At the r2SCAN-L level, Cs2LiAlCl6 (space group No. 164) shows a hole effective mass m_h* harmonically averaged over directions of 2.176 m₀.